DFT results

We ran GGA-PBEsol on tetragonal AlBa$_2$BrO$_3$ (P4/nmm) and found that its computed smallest valence-to-conduction band gap at the same k-point is 3.585 eV.
When monoclinic HgPb$_2$S$_5$Sn$_2$ (Cm) (Cm order with 50% unlike pairs) is calculated with mBEEF (remark: doubtful: it includes the strain energy of another functional's geometry), the relative energy taking the Cm atomic ordering with 14% unlike-species pairs as zero is -2.628 meV atom⁻¹.